compound & theory & remark & result \\
\hline
Fd-3m ZnGa2O4(100) on Fm-3m Ir(100) & r²SCAN+rVV10 & this method missed its lab check & static permittivity of the film's bulk crystal along the normal 10.5; electronic permittivity of the film's bulk crystal along the normal 3.87 \\
orthorhombic CaH$_2$(011)/cubic AlAs(110) interface & r²SCAN+rVV10 & - & work of separation 1.62 J/m²; shortest distance across 1.71 Å; interface dipole -1.72 eV \\
rhombohedral AlF$_3$(01$\bar{1}$2)/bcc Ta(110) interface & r²SCAN+rVV10 & an idealized interface; this method failed its lab check & inverse interface capacitance with relaxed ions -5.3 m²/F; added equivalent oxide thickness with relaxed ions -1.8 Å \\
P6322 SrTa4O11(10-12) on Pnma LaLuO3(001) & r²SCAN+rVV10 & - & work of separation 2.13 J/m²; shortest distance across 1.99 Å; interface dipole 1.62 eV \\
P-3m1 SrZn2As2(0001) on P21/c PrCuS2(001) & r²SCAN+rVV10 & - & work of separation 0.58 J/m²; shortest distance across 2.28 Å; interface dipole -0.18 eV \\
amorphous SiO$_2$/largely crystalline HfO$_2$ with an oxide layer whose cations are 50% Be and 50% Ga & r²SCAN with HSE06's opening & a learned potential made the glass & computed slab gap 4.886 eV \\
monolayer PtS$_2$ stacked on monolayer WSe$_2$ & r²SCAN+rVV10 with HSE06 band edges & this method failed a lab check: barrier for holes & hole barrier from the lower sheet into the upper 1.623 eV \\
a-Al$_{0.5}$Dy$_{0.5}$O$_{1.09}$N$_{0.27}$ deposited on 4H-SiC & r2SCAN & a learned potential made the glass & insulator density 5.978 g/cm³; insulator's optical permittivity 3.638 \\
Si(001) with a Sc$_3$Si$_5$ overlayer, with segregated Te & r2SCAN & - & interface energy 0.84 J/m² \\
SrTiO$_3$–NaNbO$_3$ heterointerface, pseudomorphic on KTaO$_3$(001) & a dielectric-dependent hybrid with spin–orbit coupling & this method failed a lab check: barrier for electrons & electron barrier from the first layer into the second -0.342 eV \\
CoAl(110) on top of HfO$_2$(110) (polar orthorhombic hafnia type) & r²SCAN+rVV10 with HSE06 band edges & - & electron barrier 2.54 eV \\
rhombohedral Ga$_2$O$_3$(0001)/fcc Pd(111) interface & r²SCAN+rVV10 & an idealized interface; this method failed its lab check & inverse interface capacitance with frozen ions -1.5 m²/F; added equivalent oxide thickness with frozen ions -0.5 Å \\
NaTl-type LiGa(111)/rhombohedral RbLuO$_2$(10$\bar{1}$4) interface & r²SCAN+rVV10 & - & shortest distance across 1.83 Å; interface dipole 1.97 eV \\
BaSn$_{0.75}$Ge$_{0.25}$O$_3$–Sr$_{0.5}$Ca$_{0.5}$HfO$_3$ heterointerface, pseudomorphic on KTaO$_3$(001) & a dielectric-dependent hybrid with spin–orbit coupling & - & hole barrier from the first layer into the second 0.005 eV; computed first layer's gap 2.971 eV; computed second layer's gap 6.439 eV \\
3C-SiC(001) with a ScRh$_3$ overlayer & r²SCAN with HSE06 band edges & this method failed its lab check & electron barrier 0.40 eV; hole barrier 1.82 eV \\
cubic CdTe(110) with a γ-AgI(110) overlayer & r²SCAN+rVV10 & not checked against measurements & valence offset (film less substrate) -0.10 eV; conduction offset (film less substrate) 0.52 eV \\